First-principles data

Q: What does r²SCAN+rVV10 give for ScB3S6 [P21/c]?
A: The heat of formation is -0.90 eV/atom.

Q: What does r²SCAN give for Li2Mn2GeO5 [P21]?
A: The calculated density is 3.98 g cm⁻³, the energy relative to competing phases is 25 meV atom⁻¹ and the cohesion energy is 4.81 eV/atom.